[HSE06 hybrid DFT] monoclinic hafnium(IV) oxide, selenium-for-oxygen substitution, charge -1, spin 1/2, on the O site with 3 Hf at a mean 2.08 Å, about C1 symmetry, nucleus: Hf with 7 O at 2.05 to 2.27 Å, 5.53 Å from the atom with the most spin (remark: hardly checked against measurements for such a metal; the orbital term is left out, and may be large; the isotropic part lacks core polarization): A_iso(¹⁷⁷Hf) = 10.7 MHz, axial part (A∥ − A_iso)/2 of the ¹⁷⁷Hf hyperfine tensor = -0.28 MHz